We ran RPBE on interstitial C at the Σ3 (112)[11̄0] symmetric tilt grain boundary in CsCl-type RuAl (number of solute atoms per unit GB area = 1.15 nm⁻²) (remark: not checked against measurements) and found that its segregation energy at the most favourable site relative to the corresponding bulk RuAl site, negative if bound is -1.31 eV.